Compound  Case  Theory  Remark  Mean length of the bonds involved in the stretch [Å]
α-cristobalite SiO2(101) with 4.9 single silanols per nm²  band of the symmetric Sn-N stretch of N bonded to two C and Sn (mixed with the skeletal bend at N bonded to two C and Sn; one mode per cell) at the reacting site after the step O-SiMe3* + Sn(NMe2)4 → O-Sn(NMe2)3* + SiMe3(NMe2) (earlier: SiMe3(NMe2) binds at O-H and loses NMe2 as HNMe2), 1.6 nm² cell  rev-vdW-DF2  the product may have lower forms  2.073